Computed values

free-standing (011) slab of polar orthorhombic (Pca21) ZrO2 with 8 cation layers, polar axis c, at -3% biaxial strain, bare by r2SCAN+rVV10 (remark: not checked against measurements; it may have no barrier to the lower form; only metastable) -> polar displacement in the film's middle as a share of the bulk's (along the bulk's direction) 64 %, polar displacement of the cations relative to the anions in the film's middle (in-plane magnitude) 0.217 Å, polar displacement of the cations relative to the anions in the film's middle (toward the positive face) 0.080 Å